First-principles data

Sn-O bond breaking by OH⁻(aq) in SnO₂ modeled as a Sn(OH)₃-OSn(OH)₃ cluster (no further explicit waters, etchant at 1 mol/L, hydrolysis) was studied in ωB97M-V/SMD//B3LYP-D4 (remark: this method missed its lab check; the change with temperature is unreliable; the metal has fewer neighbors than in many solids, so may react far more easily than its film; the metal may hold too few waters; with so few waters the separated reactants lie too high, so the etchant seems too reactive; ωB97M-V's barriers on metals are below measured ones; forms with a further bridge, which can be much lower, were left out), where its ΔG‡ at 80 °C (maximum rise in G from the reactants or any prior minimum) equals 100.2 kJ mol⁻¹ and its log10 of the Eyring rate constant per bond (s⁻¹) at 80 °C and 1 M etchant equals -1.9.
the aqueous In(OH)₂(H₂O)-NHIn(OH)₂(H₂O) + HF reaction (In–N cleavage, InN cluster model) (3 additional explicit water molecules, 1 M etchant, pathway in which the metal first binds the incoming group) was studied in ωB97M-V/SMD//B3LYP-D4 (remark: this method missed its lab check; the change with temperature is unreliable; the metal has fewer neighbors than in many solids, so may react far more easily than its film; the metal may hold too few waters; ωB97M-V's barriers on metals are below measured ones; forms with a further bridge, which can be much lower, were left out), where its ΔG‡ at 80 °C (maximum rise in G from the reactants or any prior minimum) equals 78.9 kJ mol⁻¹ and its log10 of the Eyring rate constant per bond (s⁻¹) at 80 °C and 1 M etchant equals 1.2.
the aqueous cleavage of the Ge-O bond of GeH2(GeH3)-OH (a cluster model of germanium) by H3PO4 (3 further explicit waters, etchant at 1 mol/L, associative path) was studied in ωB97M-V/SMD//B3LYP-D4 (remark: this method missed its lab check; the change with temperature is unreliable), where its ΔG‡ at 80 °C (maximum rise in G from the reactants or any prior minimum) equals 58.1 kJ mol⁻¹, its log10 of the Eyring rate constant per bond (s⁻¹) at 80 °C and 1 M etchant equals 4.3, its ΔG‡ at 160 °C (maximum rise in G from the reactants or any prior minimum) equals 73.2 kJ mol⁻¹ and its log10 of the Eyring rate constant per bond (s⁻¹) at 160 °C and 1 M etchant equals 4.1.
Within ωB97M-V/SMD//B3LYP-D4, aqueous-phase oxidation by the HO₂⁻ anion of the Si–H bond in SiGe modeled as a Si(GeH₃)F₂–H cluster (with 3 extra water molecules treated explicitly, 1 mol L⁻¹ etchant, oxidation via a multistep mechanism) (remark: this method missed its lab check; the change with temperature is unreliable; probably too high, as this functional overestimates saddles with a long O-O bond) is found to have a ΔG‡ at 80 °C (maximum rise in G from the reactants or any prior minimum) of 76.3 kJ mol⁻¹ and a log10 of the Eyring rate constant per bond (s⁻¹) at 80 °C and 1 M etchant of 1.6.